hybrid DFT (HSE06) run on germanium, Ti at an interstitial site (Ti_i), at the measured lattice, charge +1, spin 3/2, about Td symmetry, nucleus: Ge with 4 Ge at 2.44 to 2.52 Å and 1 Ti at 2.88 Å, 2.88 Å from the atom with the most spin, mean of 6 alike (remark: the isotropic part lacks core polarization) finished: smallest-magnitude principal value of the ⁷³Ge hyperfine tensor = 1.67 MHz, ⁷³Ge principal hyperfine coupling constant of intermediate magnitude = 1.84 MHz, ⁷³Ge A-tensor eigenvalue of largest magnitude = -2.52 MHz
hybrid DFT (HSE06) run on zincblende Si0.5Ge0.5 (space group No. 216), substitutional Mn on the Si site (MnSi), an ordered alloy, charge -2, spin 5/2, about Td symmetry, nucleus: Ge with 4 Si at 2.39 to 2.41 Å, 6.06 Å from the atom with the most spin, mean of 12 alike (remark: the isotropic part lacks core polarization) finished: smallest-magnitude principal value of the ⁷³Ge hyperfine tensor = -0.81 MHz, ⁷³Ge principal hyperfine coupling constant of intermediate magnitude = -0.83 MHz, ⁷³Ge A-tensor eigenvalue of largest magnitude = -1.09 MHz
hybrid DFT (HSE06) run on rutile germania, N–N complex (NO–NO), charge -1, spin 1/2, about C1 symmetry, nucleus: Ge with 5 O at 1.89 to 1.90 Å and 1 N at 1.92 Å, 1.92 Å from the atom with the most spin (remark: the isotropic part lacks core polarization) finished: smallest-magnitude principal value of the ⁷³Ge hyperfine tensor = 15.2 MHz, ⁷³Ge principal hyperfine coupling constant of intermediate magnitude = 15.4 MHz, ⁷³Ge A-tensor eigenvalue of largest magnitude = 16.6 MHz